Within r2SCAN+rVV10, trigonal CaTi₈S₁₆ [P3̄m1] is found to have an interband ε2 (0.5 eV) of 0.50, an interband ε2 (0.75 eV) of 0.48, an interband ε2 (1 eV) of 6.7, an interband ε2 (1.25 eV) of 6.7, an interband ε2 (1.5 eV) of 7.4 and an interband ε2 (2 eV) of 11.

CsTeCl6 [R-3m] was studied in r2SCAN+rVV10, where its states at Fermi level with spin-orbit coupling equals 0.41 per eV per atom.

Within r2SCAN meta-GGA, tetragonal La₂CoAuN [P4/mmm] is found to have a net magnetic moment of 0.00 μB/atom.

tetragonal Ag₄Zn₄Ga [I4/mmm] was studied in r2SCAN meta-GGA, where its electrons per atom (filled shells, Ga 4p) equals 2.9 and its band centre from the Fermi level (filled shells, Ga 4p) equals -3.72 eV.

Within r2SCAN meta-GGA, trigonal FrPdIO₆ [P312] is found to have a distance to the next valence band of 0.22 eV.

Within r2SCAN meta-GGA, monoclinic KY(SeO₄)₂ [C2/m] is found to have an energy above hull of 16 meV/atom, a cohesive energy of 4.42 eV/atom and a density of 3.29 g/cm³.

Ca3Pd4Bi8 [Pbam] was studied in r2SCAN+rVV10, where its resistivity times mean free path along worst axis equals 41.4 ×10⁻¹⁶ Ω m².

Within r2SCAN meta-GGA, tetragonal Y₂NiCu₃Ge₄ [P4̄m2] is found to have a reflectance (450 nm) of 51 %, a reflectance (550 nm) of 52 %, a reflectance (633 nm) of 54 % and a reflectance (650 nm) of 54 %.

trigonal Nb₂Se₃S [P3m1] was studied in r2SCAN+rVV10, where its resistivity times mean free path along worst axis equals 81.0 ×10⁻¹⁶ Ω m² and its spin polarisation of current equals 30 %.

cubic Ti₄Pt₂O [Fd3̄m] was studied in r2SCAN meta-GGA, where its computed band gap equals 0.00 eV.

Within r2SCAN meta-GGA, orthorhombic Ca₄AlSn₃ [Pmm2] is found to have an interband ε2 (3 eV) of 13 and an interband ε2 (5 eV) of 6.1.

Within r2SCAN meta-GGA, monoclinic La₂Ir₂Ga₃ [C2/m] is found to have a unscreened plasma energy of free electrons of 4.07 eV, a least unscreened plasma energy over polarisations of 3.18 eV, a lowest plasmon of 13.51 eV, a plasmonic quality −ε1/ε2 at 633 nm of 0.01, a sunlight absorbed by an opaque piece of 45 % and a daylight through a 10 nm film of 30 %.